Calculated properties

DFT-r2SCAN predicts that Ag3Ga(PO4)2 [C2/m] has a gap slope with pressure of 16.7 meV/GPa, a calculated gap slope with log volume of -1.73 eV, a calculated least direct gap slope with log volume of -4.22 eV and a hydrostatic bulk modulus of 104 GPa.
DFT-r2SCAN gives Ba2ZnSc(BO3)3 [P-1] a gap slope with pressure of 59.6 meV/GPa, a calculated gap slope with log volume of -4.51 eV, a calculated least direct gap slope with log volume of -4.32 eV and a hydrostatic bulk modulus of 75.7 GPa.
DFT-r2SCAN gives Tl2Fe3S4 [Ibam] a gap slope with pressure of -18.1 meV/GPa, a calculated gap slope with log volume of 0.76 eV, a calculated least direct gap slope with log volume of 0.55 eV, a log moment slope with log volume of 0.19 and a hydrostatic bulk modulus of 41.8 GPa.
DFT-r2SCAN gives Sc2S3 [C2/m] a gap slope with pressure of -57.3 meV/GPa, a calculated gap slope with log volume of 3.51 eV, a calculated least direct gap slope with log volume of 1.36 eV and a hydrostatic bulk modulus of 61.3 GPa.